DFT results

r²SCAN predicts that Mo₃PdSe₈ in R3̄, no. 148 has an energy of mixing from PdSe2 and MoSe2 in the Pbca structure of -5.829 meV/atom, a Poisson's ratio (Hill average) of 0.273, a longitudinal speed of sound in a polycrystal of 4.924 km/s, a transverse speed of sound in a polycrystal of 2.751 km/s and an elastic Debye temperature of 334.9 K. SevenNet-l3i5 (machine-learned potential) gives MoPdSe4 in P21/c (remark: doubtful: the cell and its end members may not have kept one structure) an energy of mixing from PdSe2 and MoSe2 in the Pbca structure of -22.47 meV/atom.